Simulation summary

r2SCAN+rVV10 run on rhombohedral ScGaTe₂ (space group R3̄m, rhombohedral) finished: absorption cross section per unit volume of a small sphere in water from 400 to 700 nm = 7.5 μm²/μm³, absorption cross section per unit volume of a small sphere in water from 700 to 1350 nm = 0.78 μm²/μm³
r2SCAN meta-GGA run on monoclinic LaPtAu (space group C2/m, monoclinic) finished: DOS at the Fermi level (SOC included) = 0.53 per eV per atom
r2SCAN meta-GGA run on orthorhombic Mg₂Ag₇Zn₂ (space group Imm2, orthorhombic) finished: absorption cross section per unit volume of a small sphere in water from 400 to 700 nm = 19 μm²/μm³, absorption cross section per unit volume of a small sphere in water from 700 to 1350 nm = 1.4 μm²/μm³
r2SCAN meta-GGA run on DyAgZrS4 (space group Imma) finished: energy separation ΔE to the next valence band = 0.09 eV